Crystal  System  Method  Remark  log10 of the probability of reaction per impinging gas molecule at 300 °C, provided the layer does not block it
Ru(acac)3* → Ru(CH₃C(O)CHC(CH₂)O)(acac)2* + H* on CO-modified Ru(0001) (CO coverage 5.7 nm⁻²)  1.59 nm² cell, acac: acetylacetonate  harmonic transition-state theory on RPBE//rev-vdW-DF2  any barrier to entering the layer is left out; may be too fast, as any rise to the separated fragments isn't counted  -33.1
the reaction CH3CH2I* → CH2CH2I* + H* on Mo(110) precovered with 10.7 O per nm²  1.12 nm² cell  harmonic transition-state theory on optB88-vdW//rev-vdW-DF2  the same calculation in rev-vdW-DF2 missed its lab check on clean surfaces' barriers; the layer has a lower arrangement that the search missed; the barrier may be too high, as the path starts above the reactants' lowest state; the layer rearranges into a higher form than its reference, and a lower one may exist; any barrier to entering the layer is left out; further bonds break past the saddle  -3.9